Simulation summary

N at the Σ17 (530)[001] symmetric tilt boundary in bcc Mo (one solute atom per 0.87 nm²) was studied in DFT (r2SCAN) (remark: not checked against measurements), where its interstitial free-surface segregation energy relative to bulk Mo, solute left where the cleavage places it (negative when bound) equals -2.60 eV. Within DFT (r2SCAN), B at the coincidence interface of Mo(110) with Ta-terminated WC-type TaN(0001) (one solute atom per 1.05 nm², matched at 15:14 surface cells, rotated by 0.4°, TaN strained by 1.4% and -0.7%) (remark: not checked against measurements; an idealized interface, with no sites tried inside the TaN; the host has moments that may be an artifact) is found to have an E_seg,FS (interstitial site in bulk Mo, solute on the Mo fracture surface, negative if favourable) of -1.75 eV. Within DFT (r2SCAN), O at the coincidence interface of Mo(110) with Ti-terminated TiN(111) (one solute atom per 0.98 nm², matched at 14:13 surface cells, rotated by 0.8°, TiN strained by 0.2% and -2.7%) (remark: not checked against measurements; an idealized interface, with no sites tried inside the TiN) is found to have an energy to move a solute from an interstitial site in bulk Mo to the TiN fracture surface (negative if bound) of -5.41 eV. H at the coincidence interface of Mo(110) with β-Si3N4(0001) (one solute atom per 1.05 nm², matched at 15:2 surface cells, rotated by 19.5°, Si3N4 strained by 3.6% and 1.5%) was studied in DFT (r2SCAN) (remark: not checked against measurements; an idealized interface, with no sites tried inside the Si3N4; the fracture surfaces are metastable; may not be fully relaxed), where its E_seg,FS (interstitial site in bulk Mo, solute on the Mo fracture surface, negative if favourable) equals -1.39 eV. Within DFT (r2SCAN), B impurity at the coincidence interface of (110)-oriented Mo and (0001)-oriented Ru (one solute atom per 1.05 nm², matched at 15:16 surface cells, rotated by 24.7°, Ru strained by 3% and 0.9%) (remark: not checked against measurements; an idealized interface, with no sites tried inside the Ru) is found to have a free-surface segregation energy from an interstitial site in bulk Mo (negative if bound) (solute on the Ru fracture surface) of -2.10 eV.